Calculated properties

| crystal | symmetry | case | functional | remark | result |
|---|---|---|---|---|---|
| Mg2PN3 | Cmc21 | Nd_Mg defect | hybrid DFT (HSE06) | 4f levels left out | (+1/0) thermodynamic transition level above the valence band edge 4.00 eV; (+1/0) thermodynamic transition level below the conduction band edge 1.06 eV; (0/-1) thermodynamic transition level above the valence band edge 4.14 eV; (0/-1) thermodynamic transition level below the conduction band edge 0.92 eV; (-1/-3) thermodynamic transition level above the valence band edge 4.93 eV; (-1/-3) thermodynamic transition level below the conduction band edge 0.13 eV |
| Sr(NO3)2 | Pa-3 | Sr vacancy | r2SCAN with HSE06 band edges | - | (+1/0) thermodynamic transition level above the valence band edge 1.08 eV; (+1/0) thermodynamic transition level below the conduction band edge 4.80 eV; (-1/-2) thermodynamic transition level above the valence band edge 3.48 eV; (-1/-2) thermodynamic transition level below the conduction band edge 2.40 eV |
| CuMgInTe3 | Cm | Sn_In defect | r2SCAN+rVV10 with HSE06 band edges | - | (+1/0) thermodynamic transition level above the valence band edge 0.84 eV; (+1/0) thermodynamic transition level below the conduction band edge 0.58 eV; (0/-1) thermodynamic transition level above the valence band edge 1.09 eV; (0/-1) thermodynamic transition level below the conduction band edge 0.33 eV |
| calcite-type indium orthoborate | - | Si_B defect | hybrid DFT (HSE06) | - | (+1/0) thermodynamic transition level above the valence band edge 4.40 eV; (+1/0) thermodynamic transition level below the conduction band edge 0.30 eV |
| BaCuScTe2Se | Cmcm | N on Te's site | r2SCAN+rVV10 with HSE06 band edges | - | (0/-1) thermodynamic transition level above the valence band edge 0.01 eV; (0/-1) thermodynamic transition level below the conduction band edge 1.00 eV |
| MgZnSeS | P3m1 | Al_Zn defect | r2SCAN with HSE06 band edges | - | (+1/0) thermodynamic transition level above the valence band edge 2.81 eV; (+1/0) thermodynamic transition level below the conduction band edge 0.04 eV |
| Bi2S6O21 | P-1 | N_O defect, 2i position, fractional coordinates 0.26, 0.72, 0.44 | hybrid DFT (HSE06) | - | (+1/0) thermodynamic transition level above the valence band edge 0.85 eV; (+1/0) thermodynamic transition level below the conduction band edge 5.15 eV; (0/-1) thermodynamic transition level above the valence band edge 1.95 eV; (0/-1) thermodynamic transition level below the conduction band edge 4.05 eV |
| NaInSnS4 | I-4 | V_S defect | hybrid DFT (HSE06) | further charges may be stable | (+2/0) thermodynamic transition level above the valence band edge 1.22 eV; (+2/0) thermodynamic transition level below the conduction band edge 1.96 eV; (0/-2) thermodynamic transition level above the valence band edge 3.00 eV; (0/-2) thermodynamic transition level below the conduction band edge 0.17 eV |
| Ta3N5 | Cmcm | Ti on Ta's site, site 4c at 0 0.2 0.25 | r2SCAN with HSE06 band edges | - | (+3/-1) thermodynamic transition level above the valence band edge 0.85 eV; (+3/-1) thermodynamic transition level below the conduction band edge 1.38 eV |
| MgZn2O3 | Imm2 | N_O defect, 4d site at (0, 0.17, 0.75) | hybrid DFT (HSE06) | - | (+1/0) thermodynamic transition level above the valence band edge 0.38 eV; (+1/0) thermodynamic transition level below the conduction band edge 2.82 eV; (0/-1) thermodynamic transition level above the valence band edge 2.03 eV; (0/-1) thermodynamic transition level below the conduction band edge 1.18 eV |
| t-zirconium oxide | - | Ca_Zr defect | DD-RSH-CAM | further charges may be stable | (0/-2) thermodynamic transition level above the valence band edge 2.04 eV; (0/-2) thermodynamic transition level below the conduction band edge 4.62 eV |
| Sc2TeSe2 | Immm | N_Te defect | r2SCAN+rVV10 with HSE06 band edges | - | (0/-1) thermodynamic transition level above the valence band edge 0.01 eV; (0/-1) thermodynamic transition level below the conduction band edge 1.33 eV |
| alpha-aluminum trifluoride | - | V_F defect | DD-RSH-CAM | - | (+1/0) thermodynamic transition level above the valence band edge 10.91 eV; (+1/0) thermodynamic transition level below the conduction band edge 4.73 eV; (0/-1) thermodynamic transition level above the valence band edge 11.32 eV; (0/-1) thermodynamic transition level below the conduction band edge 4.31 eV |
| Hf2ON2 | P1 | H_i defect | DD-RSH-CAM | - | (+1/-1) thermodynamic transition level above the valence band edge 2.48 eV; (+1/-1) thermodynamic transition level below the conduction band edge 1.07 eV |
| tetragonal dizinc titanate | - | Cl_O defect, 8d site (0.02, 0.26, 0.25) | hybrid DFT (HSE06) | further charges may be stable | (+1/0) thermodynamic transition level above the valence band edge 3.61 eV; (+1/0) thermodynamic transition level below the conduction band edge 0.55 eV |
| ordered ZnSe0.5S0.5 | R3m | V_Zn defect, site 3a: 0 0 0.49 | r2SCAN with HSE06 band edges | - | (-1/-2) thermodynamic transition level above the valence band edge 0.95 eV; (-1/-2) thermodynamic transition level below the conduction band edge 1.66 eV |
| RbSb2 | C2/m | Te on Sb's site, site 4i at 0.43 0 0.18 | hybrid DFT (HSE06) | - | (+1/0) thermodynamic transition level above the valence band edge 0.41 eV; (+1/0) thermodynamic transition level below the conduction band edge 0.47 eV; (0/-1) thermodynamic transition level above the valence band edge 0.50 eV; (0/-1) thermodynamic transition level below the conduction band edge 0.38 eV |
| 2H-silver cobaltite | P63/mmc | V_Co defect | hybrid DFT (HSE06) | - | (+1/0) thermodynamic transition level above the valence band edge 0.61 eV; (+1/0) thermodynamic transition level below the conduction band edge 2.15 eV; (0/-1) thermodynamic transition level above the valence band edge 1.28 eV; (0/-1) thermodynamic transition level below the conduction band edge 1.49 eV; (-1/-2) thermodynamic transition level above the valence band edge 1.54 eV; (-1/-2) thermodynamic transition level below the conduction band edge 1.22 eV |
| c-boron nitride | - | C_N–S_N | DFT (r2SCAN) | - | (+1/0) thermodynamic transition level above the valence band edge 0.18 eV |
| monoclinic hafnium dioxide | P21/c | Al_Hf–S_O | hybrid DFT (HSE06) | the host may rearrange around Al_Hf–S_O(+5); Al_Hf–S_O(+5) may not be converged; a level of Al_Hf–S_O may be missing | (+5/+3) thermodynamic transition level above the valence band edge 0.87 eV; (+5/+3) thermodynamic transition level below the conduction band edge 4.82 eV |
| ordered Hf0.5Zr0.5O2 | Pc | F_O–Ga_Hf, modeled as an ordered alloy | PBE0 | the host may rearrange around F_O–Ga_Hf(-2) | (0/-2) thermodynamic transition level above the valence band edge 5.38 eV |
| KHfS2F | P21/m | H_i defect | r2SCAN with HSE06 band edges | - | (+1/-1) thermodynamic transition level above the valence band edge 2.42 eV; (+1/-1) thermodynamic transition level below the conduction band edge 0.33 eV |
| ordered Mg0.2Cd0.8Te | I-4m2 | V_Te defect, Wyckoff position 2c at (0, 0.5, 0.25) | hybrid DFT (HSE06) | - | (+2/0) thermodynamic transition level above the valence band edge 1.10 eV; (+2/0) thermodynamic transition level below the conduction band edge 0.76 eV; (0/-2) thermodynamic transition level above the valence band edge 1.80 eV; (0/-2) thermodynamic transition level below the conduction band edge 0.06 eV |
| Cs3LiTi7O16 | P1 | V_Cs defect, site 1a: 0 0 0 | r2SCAN with HSE06 band edges | further charges may be stable | (+2/-1) thermodynamic transition level above the valence band edge 0.99 eV; (+2/-1) thermodynamic transition level below the conduction band edge 3.57 eV |
| praseodymium oxytelluride | I4/mmm | Pr_i defect | r2SCAN with HSE06 band edges | 4f levels left out | (0/-1) thermodynamic transition level above the valence band edge 2.23 eV; (0/-1) thermodynamic transition level below the conduction band edge 0.13 eV |
| CdS | P63mc | interstitial Cd | hybrid DFT (HSE06) | further charges may be stable | (+2/+1) thermodynamic transition level above the valence band edge 1.95 eV; (+2/+1) thermodynamic transition level below the conduction band edge 0.23 eV; (+1/0) thermodynamic transition level above the valence band edge 2.12 eV; (+1/0) thermodynamic transition level below the conduction band edge 0.06 eV |
| β-gallia | - | N_O–Zn_Ga | DFT (r2SCAN) | N_O–Zn_Ga(+6) is lower with its parts further apart; N_O–Zn_Ga(+6) may not be converged; the host may rearrange around N_O–Zn_Ga(+4) | (+6/+4) thermodynamic transition level above the valence band edge -0.61 eV |
| HgIn4As4Se | R3m | Mg_In defect, site 3a: 0 0 0.6 | r2SCAN+rVV10 with HSE06 band edges | - | (0/-1) thermodynamic transition level above the valence band edge 0.03 eV; (0/-1) thermodynamic transition level below the conduction band edge 0.27 eV |
| Lu2Mo3O12 | Pbcn | interstitial Mo | r2SCAN with HSE06 band edges | - | (0/-1) thermodynamic transition level above the valence band edge 5.40 eV; (0/-1) thermodynamic transition level below the conduction band edge 0.08 eV |
| RbBiCr4O14 | P21/c | O vacancy, site 4e at 0.13 0.22 0.87 | r2SCAN with HSE06 band edges | further charges may be stable | (+2/+1) thermodynamic transition level above the valence band edge 1.72 eV; (+2/+1) thermodynamic transition level below the conduction band edge 1.71 eV |
| LiAsF6 | R-3 | F vacancy | hybrid DFT (HSE06) | - | (+1/0) thermodynamic transition level above the valence band edge 4.85 eV; (+1/0) thermodynamic transition level below the conduction band edge 3.53 eV; (0/-1) thermodynamic transition level above the valence band edge 5.75 eV; (0/-1) thermodynamic transition level below the conduction band edge 2.63 eV |
| GeAsS | Pnna | Ge vacancy, site 4c at 0.25 0 0.24 | hybrid DFT (HSE06) | further charges may be stable | (+2/0) thermodynamic transition level above the valence band edge 0.54 eV; (+2/0) thermodynamic transition level below the conduction band edge 2.04 eV; (0/-1) thermodynamic transition level above the valence band edge 0.98 eV; (0/-1) thermodynamic transition level below the conduction band edge 1.61 eV; (-1/-2) thermodynamic transition level above the valence band edge 1.95 eV; (-1/-2) thermodynamic transition level below the conduction band edge 0.64 eV |